A zinc atom occupying an yttrium lattice site (Zn_Y) in cubic Y₂O₃ (Ia3̄) (charge 0, spin 1/2, on the Y site with 6 O at a mean 2.28 Å, about C1 symmetry, nucleus: Zn with 4 O at 2.00 to 2.21 Å, part of the defect, 2.86 Å from the atom with the most spin) was studied in PBEsol on HSE06 geometries (remark: a lower, rearranged state exists; the isotropic part lacks core polarization), where its isotropic hyperfine coupling constant of ⁶⁷Zn equals -7.14 MHz and its axial component (A∥ − A_iso)/2 of the ⁶⁷Zn hyperfine tensor equals 1.08 MHz.